Calculated properties

crystal	symmetry	case	theory	remark	result
Mo3Al	Pm-3n	free-standing 0.61 nm thick (110) film, 7 atomic layers, both faces Mo-terminated and cut 0.87 Å above the next Al layer	r²SCAN	magnetic here, unlike the bulk, perhaps spuriously; functionals differ widely on its moments	density of states at the Fermi level 0.556 states/(eV atom)
cubic Y2O3	Ia-3	Sc on Y's site, on the Y site with 6 O neighbours at a mean 2.28 Å, net spin 0 μB at charge 0 and 1 μB at charge -1	r²SCAN	the host also self-traps holes; from an extrapolated curve; such barriers missed their lab check, and real ones can be far lower	Marcus capture barrier (hole capture at charge -1) 2.31 eV
Cl/WSi2(112) (tetragonal, Si termination, F precoverage 12.1 nm⁻²)	-	1.24 nm² cell	RPBE//rev-vdW-DF2	the same calculation in rev-vdW-DF2 missed its lab check on clean surfaces; the surface itself rearranges; the layer rearranges into a higher form than its reference, and a lower one may exist; the layer has a lower arrangement that the search missed; the search may have missed a lower arrangement of the layer; may include a further rebuilding of the surface	adsorption energy (negative if bound) -2.43 eV; change in adsorption energy from the clean surface (positive if weaker) 1.06 eV
uncoated RuO2(110) substrate	-	ordered monolayer of the alcohol C12H26O (R-OH → RO* + H*, R = dodecyl, H* on a surface anion), 2.55 molecules per nm², 1 per cell	rev-vdW-DF2	not checked against measurements; r2SCAN+rVV10's magnetism here may be an artefact	work function of the uncoated surface 5.70 eV